First-principles data

[r2SCAN+rVV10] orthorhombic Zr3N2 (Fddd, no. 70), (100) slab: surface energy = 1.91 J m⁻²
[r2SCAN+rVV10] orthorhombic ScCuBaTe3 (Cmcm, no. 63), (130) slab: surface energy = 0.49 J m⁻²
[r2SCAN+rVV10] orthorhombic Zn3HgSe4 (Pmn2_1, no. 31), (230) slab: surface energy = 0.43 J m⁻²
[DFT-r2SCAN] hexagonal GaNi3Nb2 (P6_3/mmc, no. 194), (0001) slab: surface energy = 2.17 J m⁻²
[r2SCAN+rVV10] Ta4Ru (I4/m), (121) surface: surface energy = 3.08 J m⁻²
[DFT-r2SCAN] triclinic Ga4Ba3O9 (P-1, no. 2), (100) slab: surface energy = 0.69 J m⁻²
[DFT-r2SCAN] orthorhombic GaNiLu (Pnma, no. 62), (201) slab, no spin: surface energy = 1.58 J m⁻²
[DFT-r2SCAN] BaPt2Al5 (Immm), (001) surface: surface energy = 1.11 J m⁻²